Calculations on an O atom (of a hydroxyl; neighbours In at 2.10 Å (which has 5 O), In at 2.10 Å (6 O); H at 0.990 Å; 0.99 Å from the defect) at interstitial H (charge +1; as a hydroxyl; nearest metals Ga at 2.5 Å, In at 2.7 Å, In at 2.7 Å, In at 2.8 Å and Zn at 3.1 Å) in low-density non-crystalline InGaZnO4 (mass density 5.53 g/cm³) with r²SCAN with half a core hole (remark: such values missed their lab check; a learned potential made the glass) yield a shift of the onset of the O K-edge absorption (relative to the same atom without the defect) of 1.25 eV and a shift of the centroid of the O K-edge absorption (relative to the same atom without the defect) of 1.57 eV.